Calculated properties

Compound  Symmetry  Case  Theory  Result
orthorhombic InAuO  Cmme  -1% biaxial strain in the (100) plane  GGA-PBEsol  N(E) within ~0.2 eV of E$_F$ 0.087 states/eV per atom; strain energy 1.083 meV atom⁻¹; mean biaxial stress (tension positive) -0.750 GPa
CsCl-type InBi  -  -  r²SCAN  N(E) within ~0.2 eV of E$_F$ 0.567 states/eV per atom; mean Fermi velocity ⟨v$_F$⟩ 11.80 10⁵ m/s; ΔE relative to F-43m 194.3 meV atom⁻¹